DFT results

| compound | space group | theory | result |
|---|---|---|---|
| C3H5NO3 | P21/c | r2SCAN+rVV10 | distance to the convex hull 153 meV per atom; E_coh 4.66 eV per atom; volumetric mass density 1.69 g/cc |
| PdPt15Cu4 | P4/mmm | r²SCAN | optical dielectric constant (real part, 633 nm) -20; dielectric loss factor ε″ at 633 nm wavelength 22 |
| C23H14Br2O | P-1 | r2SCAN+rVV10 shifted to the HSE06 gap | n_∞ 1.91; ε_∞ 3.64; n(589 nm) 2.00; optical birefringence (λ → ∞) 0.377; 589 nm birefringence 0.467; Abbe coefficient 12 |
| Ti2RuIr | Fm-3m | r²SCAN | absorptive part of the interband relative permittivity at 0.5 eV 55; absorptive part of the interband relative permittivity at 0.75 eV 26; absorptive part of the interband relative permittivity at 1 eV 20; absorptive part of the interband relative permittivity at 1.25 eV 18; absorptive part of the interband relative permittivity at 1.5 eV 18; absorptive part of the interband relative permittivity at 2 eV 27 |